First-principles data

| Formula | Space group | Case | Method | Remark | Result |
|---|---|---|---|---|---|
| B2N4ScY | #8 | - | r2SCAN meta-GGA | - | volume 12.2 Å3/atom |
| AgCrHfS4 | #10 | +1.6% strain along [100], no Poisson relaxation | HSE03 | - | computed bandgap 1.07 eV |
| CuI | - | sheet | DFT-LDA | doubtful | directionally averaged hole effective mass (harmonic mean) 0.614 m_0 |
| BaO6SrZr2 | #123 | (001) plane strained biaxially by +1.2% | DFT (PBEsol) | - | lattice parameter a 5.958 Å; cell parameter along the c axis 4.138 Å; mass per unit volume 5.692 g/cm^3; mean NN distance 2.261 Å; shortest Zr–neighbor distance in the first coordination shell 2.069 Å; longest Zr bond length in the first coordination shell 2.106 Å |